Simulation summary

A Si atom (bonded to 3 O at 1.61 to 1.67 Å and 1 Si at 2.51 Å; 1.2 Å from the defect's centre; 3.5 Å into the amorphous SiO2 from the electrode's outer plane) at an O vacancy (3.8 Å into the amorphous SiO2 from the electrode's outer plane) in a stack of amorphous SiO2 between Ru(0001) electrodes with 1.1 more O per nm² was studied in LAK ΔSCF on r²SCAN geometries (remark: atoms' shifts narrowly missed their lab check; one small model of the interface; the oxide's binding energies are probably too high), where its Si 2p BE (vs. EF, calibrated to one measured line) equals 102.18 eV.
Within r²SCAN ΔSCF, an added Si atom (bonded to 1 O at 1.76 Å, 2 Ti at 2.57 to 2.59 Å and 1 Zr at 2.81 Å; 2.1 Å into the orthorhombic Hf0.5Zr0.5O2 from the electrode's outer plane that the polarization points towards) at Si on Zr's site (2.1 Å into the orthorhombic Hf0.5Zr0.5O2 from the electrode's outer plane that the polarization points towards) in a stack of TiN(111)–Hf0.5Zr0.5O2–TiN(111) sandwich structure with Hf0.5Zr0.5O2 in the orthorhombic phase (remark: atoms' shifts narrowly missed their lab check; one small model of the interface; includes a wider rearrangement of the stack; atoms move off their sites; the stack's own moments are left out; the oxide's binding energies are probably too high) is found to have a Si 2p BE (vs. EF, calibrated to one measured line) of 99.60 eV.